Calculated properties

IrSbTe (P213) by GW (G0W0@r2SCAN) -> theoretical minimum vertical gap between the valence and conduction bands 1.56 eV, QP renormalization factor Z_VBM 0.79, Z(CBM) 0.80, theoretical band gap in the presence of spin-orbit coupling 1.09 eV, theoretical direct band gap with SOC 1.49 eV
C14H18Cl2N2O2Ti (No. 9) by HSE06 -> theoretical minimum vertical gap between the valence and conduction bands 4.49 eV, theoretical band gap in the presence of spin-orbit coupling 4.49 eV
Cr1 Se3 (No. 14) by HSE06 -> theoretical minimum vertical gap between the valence and conduction bands 1.71 eV
N4 Na2 Nb1 Ta1 (No. 10) by HSE06 -> theoretical minimum vertical gap between the valence and conduction bands 1.99 eV, theoretical band gap in the presence of spin-orbit coupling 1.94 eV, theoretical direct band gap with SOC 1.94 eV
CaFeTi(PO4)3 (R3c) by r2SCAN+U -> theoretical minimum vertical gap between the valence and conduction bands 2.86 eV
C7H14ClN10O6Sm (No. 2) by HSE06 (remark: 4f levels left out) -> theoretical minimum vertical gap between the valence and conduction bands 5.36 eV
Ag2 Cd1 Ge1 Se1 Te3 (No. 8) by HSE06 -> theoretical minimum vertical gap between the valence and conduction bands 0.64 eV, theoretical band gap in the presence of spin-orbit coupling 0.47 eV, theoretical direct band gap with SOC 0.48 eV
Ca2 Cl8 Pd1 (No. 12) by HSE06 -> theoretical minimum vertical gap between the valence and conduction bands 2.22 eV, theoretical band gap in the presence of spin-orbit coupling 2.04 eV
Ca3P3N7 (P2/c) by r²SCAN -> theoretical minimum vertical gap between the valence and conduction bands 3.85 eV
Ba2AlSbTe5 (Pnma) by HSE06 -> theoretical minimum vertical gap between the valence and conduction bands 2.04 eV, theoretical band gap in the presence of spin-orbit coupling 1.89 eV, theoretical direct band gap with SOC 1.90 eV
Cs1 F4 Sc1 (No. 59) by HSE06 -> theoretical minimum vertical gap between the valence and conduction bands 8.59 eV, theoretical band gap in the presence of spin-orbit coupling 8.58 eV
Ac2 Ce1 K3 Se6 (No. 12) by r2SCAN+rVV10 -> theoretical minimum vertical gap between the valence and conduction bands 1.08 eV, theoretical band gap in the presence of spin-orbit coupling 1.02 eV